DFT results

r2SCAN run on PtAl2 (Fm-3m), F trapped at a vacancy of Pt (remark: not checked against measurements; a lower, broken-up form of the interstitial isn't counted) finished: base-10 logarithm of the number of vacancies per host atom needed to bind half of the fluorine atoms at 100 °C = -32.8, base-10 logarithm of the number of vacancies per host atom needed to bind half of the fluorine atoms at 400 °C = -18.4, base-10 logarithm of the number of vacancies per host atom needed to bind half of the fluorine atoms at 800 °C = -11.7
rev-vdW-DF2//r²SCAN+rVV10 run on Si2Cl6 adsorbed on bare β-Ga2O3(010), coverage 0.73 per nm², intact (remark: not checked against measurements; partly dissociated, with a bond stretched by over 18%; the surface is metastable, as it has a lower form; at best metastable, as a reacted form is lower in r2SCAN+rVV10) finished: adsorbate binding energy Eb (more negative = stronger binding) = -2.56 eV